Computed values

Calculations on Si₃O₄BrCl₃ (space group C2) with r2SCAN yield an energy of formation of -2.23 eV/atom.

With PBEsol, we obtain for KCu6As3 (space group Cm) a rise of pressure for each kelvin at fixed volume and 300 K by PBEsol of 2.41 MPa/K.

Calculations on LiNbN₂ (space group C2/c) with r2SCAN+rVV10 yield a net moment of 0.00 μB/atom.

Calculations on RbKAgAs (space group Ama2) with DD-RSH-CAM with spin-orbit coupling yield a computed excess of the least direct gap over the band gap by DD-RSH-CAM of 0.07 eV.

Calculations on LiCoSi (space group P4/nmm) with PBEsol yield a density of 3.78 g/cm³ and a states at Fermi level of 0.26 per eV per atom.

Calculations on Ca₂CrVO₆ (space group Ima2) with r2SCAN+U yield an energy of formation of -2.84 eV/atom.

With r2SCAN, we obtain for RhGe₃O₈ (space group Cmmm) a largest atomic moment of 0.51 μB, a magnetisation of 0.00 T and a lead of parallel spins over the best other order of -5 meV per magnetic atom.

Calculations on FeRhSn (space group F4̄3m) with PBE yield a net moment of 1.00 μB/atom.

With PBE, we obtain for AgMgVF₆ (space group Imma) a volume of 15.7 Å³/atom.

Calculations on CeFeCoP₂ (space group I4̄m2) with r2SCAN yield a shear modulus of 91.1 GPa and a Young's modulus of 217 GPa.

Calculations on U₂TaC₃ (space group P6₃/mmc) with r2SCAN yield a largest atomic moment of 1.13 μB, a magnetisation of 0.40 T, a size of the spin polarisation at Fermi level of 65 % and a lead of parallel spins over the best other order of 9 meV per magnetic atom.

Calculations on Pt₅Si₂ (space group I4/m) with r2SCAN yield a net moment of 0.00 μB/atom.

Calculations on CaMg₃Te₄ (space group P4̄3m) with HSE06 yield a computed least direct gap of 3.19 eV.

With HSE06, we obtain for BaCdGa4O8 (space group Imm2) an energy of formation of -2.00 eV/atom.

With r2SCAN+U, we obtain for Sr₂ScUO₆ (space group Fm3̄m) (remark: the magnetic order is undecided) a net moment of 0.00 μB/atom.

Calculations on Ac₂Ni₂O₅ (space group P4/mmm) with r2SCAN+U yield a computed band gap of 1.32 eV.

With r2SCAN+U, we obtain for Ag₃Cu₃Mn₂O₁₀ (space group C2/m) a largest atomic moment of 2.68 μB, a magnetisation of 0.00 T and a lead of parallel spins over the best other order of -50 meV per magnetic atom.

Calculations on Rb₉Ni₈O₁₇ (space group Imm2) with r2SCAN+U yield a volume of 20.0 Å³/atom.

Calculations on BaTa₂O₆ (space group P3̄1m) (gap: HSE06, wavelength: 589, thickness: 500) with r2SCAN with independent particles and HSE06's gap yield an electronic permittivity by independent particles of 3.67.

Calculations on beta-YF3-type LuF₃ with r2SCAN+rVV10 yield a computed least direct gap of 8.28 eV.

With HSE06, we obtain for PaO2F (space group R-3m) a computed least direct gap of 4.58 eV.

With r2SCAN+U+rVV10, we obtain for Rb₃Mn₂F₉ (space group Cm) a computed least direct gap of 1.74 eV.

With r2SCAN, we obtain for CsCo₂Se₂ (space group I4/mmm) a volume of 23.4 Å³/atom.

Calculations on ordered LaSb₀.₅As₀.₅ (space group I4₁/amd) with r2SCAN yield a volume of 32.6 Å³/atom.

With r2SCAN+rVV10, we obtain for Th2ZrH6 (space group I4/mmm) a density of 8.72 g/cm³, an energy above competing phases of 32 meV/atom, a cohesive energy of 4.22 eV/atom and a states at Fermi level of 0.28 per eV per atom.

Calculations on Rb₂HgPdF₆ (space group P2₁/c) (transition: Néel) with r2SCAN fit to orders, Monte Carlo yield a Néel temperature by the fit to orders of 73 K.

Calculations on CuMn₂S₃ (space group Cc) with r2SCAN (remark: the magnetic order is undecided) yield a net moment of 0.00 μB/atom.

With PBE, we obtain for Rb₅GdS₄ (space group Pmmn) an energy of formation of -1.33 eV/atom.

Calculations on Li2InIO6 (space group R3) with PBE yield a volume of 11.1 Å³/atom.

With PBE, we obtain for Cs2Ag2TiTe4 (space group P42/mcm) (no spin) a density of 5.15 g/cm³ and a cohesive energy of 3.13 eV/atom.

Calculations on Pa₂W₂O₁₁ (space group Cmm2) with r2SCAN yield a volume of 23.3 Å³/atom.

With HSE06, we obtain for LiTmO2 (space group I41/amd) a volume of 12.1 Å³/atom.